bare Pd(111) following bromine adsorption, 7.6 × 10¹⁴ cm⁻² Br added, periodic surface cell, 0.79 nm² in area
functional: r2SCAN+rVV10
remark: a rebuilt layer, which a real surface needn't reach; from a provisional projection; its electronic state is in doubt; r2SCAN+rVV10's magnetism here may be an artefact
baseline mean ICOHP per surviving Pd–Pd back bond, prior to modification, surface Pd that goes on to bond 1 added Br: -0.91 eV
post-modification mean ICOHP of surviving Pd-Pd back bonds at surface Pd bonded to 1 added Br: -0.85 eV